crystal & space group & method & remark & formation energy referenced to the R3m phases of KNS3 and AgNS3 [meV/atom] \\
\hline
KAgN2S6 & R3m & r²SCAN & doubtful: the cell and its end members may not have kept one structure & 17.24 \\